1. tetragonal ZnAg2SiTe4 in I-4: DFT (r2SCAN) shear modulus G 17 GPa, tensile modulus 46 GPa
2. orthorhombic Zr3MgO in Cmcm: DFT (r2SCAN) shear modulus G 68 GPa, tensile modulus 168 GPa
3. rhombohedral Al3TiTh2 in R-3m: DFT (r2SCAN) shear modulus G 56 GPa, tensile modulus 139 GPa
4. RbH3P2O6 in P-1: r²SCAN+rVV10 shear modulus G 11 GPa, tensile modulus 28 GPa
5. CaFe2O4-type Gd2BaO4: DFT (r2SCAN) shear modulus G 57 GPa, tensile modulus 148 GPa
6. tetragonal HgMgSi2As4 in I-4: DFT (r2SCAN) shear modulus G 34 GPa, tensile modulus 86 GPa
7. tetragonal NbErSi in I4/mmm: DFT (r2SCAN) shear modulus G 40 GPa, tensile modulus 108 GPa
8. tetragonal ZnLi2SiTe4 in I-4: r²SCAN+rVV10 shear modulus G 14 GPa, tensile modulus 36 GPa
9. tetragonal Ni3Fe7 in P4/mmm: DFT (r2SCAN) shear modulus G 33 GPa, tensile modulus 94 GPa
10. In8BiP7 in F-43m: r²SCAN+rVV10 shear modulus G 30 GPa, tensile modulus 78 GPa
11. rhombohedral Y2Ba9Si6O24 in R-3: r²SCAN+rVV10 shear modulus G 50 GPa, tensile modulus 125 GPa
12. tetragonal MgLi2SiSe4 in I-4: DFT (r2SCAN) shear modulus G 16 GPa, tensile modulus 42 GPa
13. orthorhombic Pd4Sr3As4 in Immm: r²SCAN+rVV10 shear modulus G 33 GPa, tensile modulus 88 GPa
14. tetragonal Ni3Fe2 in I4/mmm: DFT (r2SCAN) shear modulus G 88 GPa, tensile modulus 231 GPa
15. tetragonal RhTiMg in P4/nmm: DFT (r2SCAN) shear modulus G 68 GPa, tensile modulus 166 GPa
16. cubic RbCaF3 (rubidium calcium trifluoride) in Pm-3m: r²SCAN+rVV10 shear modulus G 31 GPa, tensile modulus 78 GPa [experiment: shear modulus = 27.28 GPa (perovskite, 298 K, Hill average of measured single-crystal constants, ultrasonic pulse)]